all-electron r²SCAN ΔSCF on r²SCAN+rVV10 geometries run on gaseous butylamine (BuNH2), C atom (bonded to 2 H and 2 C; C-C 1.52 Å), isolated molecule finished: core-level C 1s binding-energy shift (relative to C bonded to 4 H in gaseous CH4) = -0.28 eV